Hg₃S₃O₄ (R3m, no. 160) | rev-vdW-DF2 | net spin moment 0.0 Bohr magnetons per atom
IrN (F-43m) | r²SCAN | net spin moment 0.0 Bohr magnetons per atom
IrYP (I4₁md, no. 109) | r²SCAN | integrated solar absorptance A_sol of an optically flat surface 48 % | plasmonic figure of merit −ε′/ε″ at 633 nm 0.00 | spectral reflectance at 633 nm 48 % | visible light transmission (VLT) at 10 nm film thickness 29 % | polarised reflectance contrast ΔR at 633 nm 13 points
KSbO₂ (Ama2, no. 40) | r2SCAN+rVV10 | net spin moment 0.0 Bohr magnetons per atom